## LaAu₄Zn₂Al [R-3m]
DFT-r2SCAN results
interband ε2 (3 eV): 9.0
interband ε2 (5 eV): 6.5

## Ti₆Sb₂S [P-62m]
DFT-r2SCAN results
interband ε2 (3 eV): 13
interband ε2 (5 eV): 11

## Sr₂NiCu₆Zn [C2/m]
DFT-r2SCAN results
interband ε2 (3 eV): 7.3
interband ε2 (5 eV): 3.9

## Y₄CTeSe₂ [P2/m]
DFT-r2SCAN results
interband ε2 (0.5 eV): 26
interband ε2 (0.75 eV): 11
interband ε2 (1 eV): 10
interband ε2 (1.25 eV): 5.6
interband ε2 (1.5 eV): 5.6
interband ε2 (2 eV): 5.1

## Ta₅GaB₂ [I4/mcm]
DFT-r2SCAN results
interband ε2 (0.5 eV): 56
interband ε2 (0.75 eV): 41
interband ε2 (1 eV): 31
interband ε2 (1.25 eV): 26
interband ε2 (1.5 eV): 22
interband ε2 (2 eV): 19

## Y₃Ag₄Zn₂ [Amm2]
DFT-r2SCAN results
interband ε2 (3 eV): 7.2
interband ε2 (5 eV): 6.4

## Zr₅Sn₃N [P6₃/mcm]
DFT-r2SCAN results
interband ε2 (3 eV): 15
interband ε2 (5 eV): 11

## Y₃NiGa₁₀ [Pmmm]
DFT-r2SCAN results
interband ε2 (0.5 eV): 37
interband ε2 (0.75 eV): 31
interband ε2 (1 eV): 37
interband ε2 (1.25 eV): 29
interband ε2 (1.5 eV): 29
interband ε2 (2 eV): 26

## WMo₂ [P-1]
DFT-r2SCAN results
interband ε2 (3 eV): 24
interband ε2 (5 eV): 26

## LaYZn₂In₂ [P-3m1]
DFT-r2SCAN results
interband ε2 (3 eV): 14
interband ε2 (5 eV): 9.8

## Sc₄SnTe₄ [C2/m]
r²SCAN+rVV10 results
interband ε2 (3 eV): 11
interband ε2 (5 eV): 7.2

## CaAu₂ZnAl₂ [P-3m1]
DFT-r2SCAN results
interband ε2 (3 eV): 13
interband ε2 (5 eV): 4.1